Formula, System, Theory, Remark, Result
bare Mo(110) slab, "N atom (bonded to 2 C and Zr, and to Mo of the surface; one of 3 alike) of intact adsorbed ZrCp(NMe2)3, at a coverage of 0.89/nm²", PBEsol ΔSCF on r²SCAN+rVV10 geometries, "its lab check passed, but had no case like this", "EB(N 1s) (EF = 0, calibrated to one experimental line) 398.95 eV"
α-quartz SiO₂(0001) with a geminal silanol density of 9.7 nm⁻², "N atom (in C12H31N4W; bonded to 2 C and W) of reacted W(NtBu)2(NMe2)2 (turned into C12H31N4W (with H from the slab, on O)), at a coverage of 0.70/nm²", PBEsol ΔSCF on r²SCAN+rVV10 geometries, "its lab check passed, but had no case like this; other products may be lower", N 1s XPS binding energy referred to the vacuum level of the surface before adsorption and calibrated to a single measured peak 403.08 eV
bare Ru(0001) slab, "N atom (in C2H6N; bonded to 2 C, and to 2 Ru of the surface) of the adsorbed product of the step SiMe3* → SiMe2* + Me* (earlier: SiMe3(NMe2) dissociates at its bond to NMe2), at a coverage of 0.99/nm²", PBEsol ΔSCF on r²SCAN+rVV10 geometries, "its lab check passed, but had no case like this; the product may have lower forms", "EB(N 1s) (EF = 0, calibrated to one experimental line) 398.69 eV"
clean monoclinic HfO₂(-111) slab, "N atom (in C3H8N; bonded to 2 C, and to Hf of the surface) of the adsorbed product of the step Hf(NEtMe)4 → Hf(NEtMe)3* + NEtMe*, at a coverage of 0.76/nm²", PBEsol ΔSCF on r²SCAN+rVV10 geometries, "its lab check passed, but had no case like this; the product may have lower forms", N 1s XPS binding energy referred to the vacuum level of the surface before adsorption and calibrated to a single measured peak 402.17 eV
bare TiN(100), "surface N atom (bonded to 5 Ti, and to Hf of the adsorbate; 0.1 Å above the adsorbate-free surface's top heavy atom) beside the adsorbed product of the step Hf(NMe2)4 → Hf(NMe2)3* + NMe2*, coverage 0.86 per nm²", PBEsol ΔSCF on r²SCAN+rVV10 geometries, "its lab check passed, but had no case like this; the program warned about the relaxation's electronic state; the product may have lower forms", "EB(N 1s) (EF = 0, calibrated to one experimental line) 397.68 eV; N 1s binding energy shift relative to the substrate peak 0.24 eV"
clean RuAl(110) slab, "N atom (bonded to 2 C and Ti; N-C 1.43 to 1.44 Å, N-Ti 1.95 Å) of intact adsorbed Ti(NMe2)4, at a coverage of 1.00/nm²", RPBE ΔSCF on r²SCAN+rVV10 geometries, "its lab check passed, but had no case like this", "EB(N 1s) (EF = 0, calibrated to one experimental line) 398.14 eV"
"gaseous 1,2,4-triazole", "N atom (bonded to 2 C), free gas-phase molecule", RPBE ΔSCF on r²SCAN+rVV10 geometries, -, "EB(N 1s) (E_vac = 0, calibrated to one experimental line) 404.91 eV; ΔBE(N 1s) vs. gas-phase NH₃ (reference N bonded to 3 H) -0.61 eV"
β-Si3N4(0001) with 6.0 NH2 and 6.0 NH per nm², "surface N atom (bonded to 2 H and Si, and to Si of the adsorbate; donating an H bond to N; level with the adsorbate-free surface's top heavy atom) beside intact adsorbed SiH2, coverage 0.67 per nm²", HSE06 ΔSCF on r²SCAN+rVV10 geometries, "its lab check passed, but had no case like this", N 1s XPS binding energy referred to the vacuum level of the surface before adsorption and calibrated to a single measured peak 403.06 eV; N 1s binding energy shift relative to the substrate peak 2.62 eV
gaseous benzotriazole, "N atom (bonded to H, C and N), free gas-phase molecule", RPBE ΔSCF on r²SCAN+rVV10 geometries, -, "EB(N 1s) (E_vac = 0, calibrated to one experimental line) 406.78 eV; ΔBE(N 1s) vs. gas-phase NH₃ (reference N bonded to 3 H) 1.26 eV"
bare Cu(111) slab, "N atom (in C6H16NSi; bonded to 2 C and Si) of reacted SiH3(NiPr2) (split into C6H16NSi (on Cu) and H (on Cu)), at a coverage of 1.14/nm²", PBEsol ΔSCF on r²SCAN+rVV10 geometries, "its lab check passed, but had no case like this; other products may be lower", "EB(N 1s) (EF = 0, calibrated to one experimental line) 398.00 eV"
"amorphous Si2N2O with 1.7 NH2, 3.4 OH and 3.4 NH per nm²", surface N atom (bonded to 2 H and Si; level with the surface's top heavy atom; one of 2 alike), PBEsol ΔSCF on r²SCAN+rVV10 geometries, "its lab check passed, but had no case like this; one small patch, and a learned potential made the glass; the surface is metastable, as it has a lower form", "EB(N 1s) (E_vac = 0, calibrated to one experimental line) 403.88 eV; N 1s binding energy shift relative to the substrate peak 1.59 eV"
bare GaN(10-10), "surface N atom (bonded to 3 Ga, and to Mo of the adsorbate; 0.1 Å above the adsorbate-free surface's top heavy atom; one of 2 alike) beside the adsorbed product of the step MoO2Cl2 → MoO2Cl* + Cl*, coverage 1.01 per nm²", HSE06 ΔSCF on r²SCAN+rVV10 geometries, "its lab check passed, but had no case like this; the product may have lower forms", N 1s XPS binding energy referred to the vacuum level of the surface before adsorption and calibrated to a single measured peak 402.10 eV; N 1s binding energy shift relative to the substrate peak 0.31 eV
"(111)-oriented CoSi₂ with a bare surface ending in the atomic planes Si, Co, Si", "N atom (in C2H6N; bonded to 2 C, and to Si of the surface) of reacted Sn(NMe2)4 (split into C6H18N3Sn (on Co and Si) and C2H6N (on Si)), at a coverage of 0.91/nm²", PBEsol ΔSCF on r²SCAN+rVV10 geometries, "its lab check passed, but had no case like this; other products may be lower", "EB(N 1s) (EF = 0, calibrated to one experimental line) 398.13 eV"
Si(100)-(2×1) with the dangling bond of every dimer atom saturated by one H, "N atom (in C3CoNO4; bonded to O and Co, and to Si of the surface) of reacted Co(CO)3(NO) (inserted into a surface Si-Si bond), at a coverage of 0.85/nm²", HSE06 ΔSCF on r²SCAN+rVV10 geometries, "its lab check passed, but had no case like this; other products may be lower; less sure, as electrons probably drifted into a level that the hole pulls down", N 1s XPS binding energy referred to the vacuum level of the surface before adsorption and calibrated to a single measured peak 403.23 eV
bare Ir(111) slab, "N atom (in C6H18HfN3; bonded to 2 C and Hf) of the adsorbed product of the step Hf(NMe2)4 → Hf(NMe2)3* + NMe2*, at a coverage of 0.98/nm²", RPBE ΔSCF on r²SCAN+rVV10 geometries, "its lab check passed, but had no case like this; the product may have lower forms; the hole is probably overscreened in this small cell", "EB(N 1s) (EF = 0, calibrated to one experimental line) 398.01 eV"
bare W(110) slab, "N atom (in C2H6N; bonded to 2 C, and to 2 W of the surface) of the adsorbed product of the step Hf(NMe2)4 → Hf(NMe2)3* + NMe2*, at a coverage of 0.88/nm²", PBEsol ΔSCF on r²SCAN+rVV10 geometries, "its lab check passed, but had no case like this; the product may have lower forms", "EB(N 1s) (EF = 0, calibrated to one experimental line) 398.84 eV"
nitrided SiO2 on Si0.75Ge0.25(110) strained to Si, N atom (bonded to 3 Si at 1.73 to 1.74 Å; 2.7 Å into the amorphous SiO2 from the interface) in a stack, PBEsol ΔSCF on HSE06 geometries, atoms' shifts narrowly missed their lab check; one small model of the interface, "N 1s line position on the binding-energy scale (Si₀.₇₅Ge₀.₂₅ VBM at zero, calibrated to one measured line) 398.36 eV"
a-HfO₂/a-InGaZn₄O₇ stack, "added N atom (bonded to 1 H at 1.02 Å, 1 Ga at 1.91 Å, 1 Zn at 2.02 Å and 1 Hf at 2.16 Å; 0.7 Å into the amorphous InGaZn4O7 from the interface) at an O vacancy with added NH (charge 0; 1.2 Å into the amorphous InGaZn4O7 from the interface) in a stack", PBEsol ΔSCF on HSE06 geometries, atoms' shifts narrowly missed their lab check; one small model of the interface, "N 1s binding energy relative to the valence band maximum of amorphous InGaZn₄O₇, calibrated to one measured peak 395.85 eV"
gaseous (tert-butylimido)tris(dimethylamido)tantalum (Ta(NtBu)(NMe2)3), "N atom (bonded to C and Ta), free gas-phase molecule", HSE06 ΔSCF on r²SCAN+rVV10 geometries, "its lab check passed, but lacked some of these elements", "EB(N 1s) (E_vac = 0, calibrated to one experimental line) 401.76 eV; ΔBE(N 1s) vs. gas-phase NH₃ (reference N bonded to 3 H) -3.76 eV"
bare α-Al2O3(0001), "N atom (in C6H18N3Zr; bonded to 2 C and Zr) of reacted ZrCp(NMe2)3 (split into C6H18N3Zr (on Al and O) and C5H5 (on Al)), coverage 0.73 per nm²", HSE06 ΔSCF on r²SCAN+rVV10 geometries, "its lab check passed, but had no case like this; other products may be lower", N 1s XPS binding energy referred to the vacuum level of the surface before adsorption and calibrated to a single measured peak 402.98 eV
bare C54-TiSi2(001), "N atom (bonded to 3 H, and to Ti of the surface) of intact adsorbed NH3, coverage 0.64 per nm²", PBEsol ΔSCF on r²SCAN+rVV10 geometries, "its lab check passed, but had no case like this; the thin slab distorts; the surface is metastable, as it has a lower form", "EB(N 1s) (EF = 0, calibrated to one experimental line) 400.62 eV"
clean NiSi(010) surface (indexed in Pnma with b as the shortest axis), "N atom (bonded to 2 C, and to Si of the surface) of intact adsorbed pyridine, at a coverage of 0.89/nm²", PBEsol ΔSCF on r²SCAN+rVV10 geometries, "its lab check passed, but had no case like this; the thin slab distorts; the surface is metastable, as it has a lower form", "EB(N 1s) (EF = 0, calibrated to one experimental line) 398.99 eV"
(10-10)-oriented AlN whose outermost Al atoms each carry one NH₂ and whose outermost N atoms each carry one H, "surface N atom (bonded to 3 Al, and to Al of the adsorbate; 1.7 Å below the adsorbate-free surface's top heavy atom) beside the adsorbed product of the step N-H* + AlMe2Cl → N-AlMeCl* + CH4, at a coverage of 1.08/nm²", r²SCAN ΔSCF on r²SCAN+rVV10 geometries, "its lab check passed, but had no case like this; the product may have lower forms", N 1s XPS binding energy referred to the vacuum level of the surface before adsorption and calibrated to a single measured peak 401.07 eV; N 1s binding energy shift relative to the substrate peak 0.20 eV; initial-state component of the N 1s binding energy shift with respect to the substrate line 0.12 eV; final-state component of the N 1s CLS (referenced to the substrate line) 0.08 eV